When Mg₃CdZn₂Se₆ (P3m1, #156) is calculated with PBEsol, the electron band mass is 0.12 m_e.
When InGaAlSb3 (P3m1) is calculated with PET-OMat-S (machine-learned potential), the E_f is -0.12 eV atom⁻¹.
We ran PET-OMat-S (machine-learned potential) on CoAg₂Al (R3̄m, #166) (remark: without LO-TO splitting) and found that its highest phonon wavenumber at q = 0 (without LO–TO splitting) is 252 cm⁻¹.
When SnSi11 (C222) (at 12 GPa) is calculated with r2SCAN, the calculated energy gap is 0.00 eV.
When Sn₃SiO₈ (Cmmm, #65) (+3% uniaxial deformation along [001]) is calculated with PBE, the hole effective mass (harmonic mean over directions) is 1.605 m_e, the elastic strain energy is 9.609 meV/atom and the longitudinal stress in uniaxial tension (+) or compression (−) is 8.984 GPa.
We ran PBEsol on MgZnO2 (Pmmn) (-1% biaxial strain in the (010) plane) and found that its longest Zn–neighbour distance in the first coordination sphere is 2.140 Å and its relative change in the (010) interplanar spacing is 0.937 %.
When NiAs-type iron telluride (+1% uniaxial deformation along [0001]) is calculated with PBE, the D(E) averaged from about 0.2 eV below to about 0.2 eV above E_F is 0.839 states/eV per atom, the average Fermi velocity is 3.458 10⁵ m/s, the spin polarization near E_F is -9.38 % and the largest local magnetic moment (spin contribution) is 1.552 μB. Measurements on unstrained FeTe (P4/nmm) find an ordered moment of 2 μB (for Fe, approximate value, slight excess Fe, neutron diffraction).
We ran PBEsol on Ga₃AsSb₂ (I4̄m2, #119) (+3% equibiaxial strain in (001), other strain components zero) and found that its calculated energy gap is 0.00 eV.